TaPd₂ (Immm) (-2.25% uniaxial strain along [001], other dimensions held) was studied in HISS, where its density of states within about 0.2 eV of the Fermi level equals 0.414 states/eV per atom, its mean Fermi velocity equals 5.855 10⁵ m/s, its energy relative to the unstrained cell equals 9.842 meV/atom and its uniaxial stress, positive in tension equals -9.315 GPa.
Pb₃Sn₂SeTe₄ (R3̄m) was studied in TM, where its formation energy equals -0.39 eV/atom.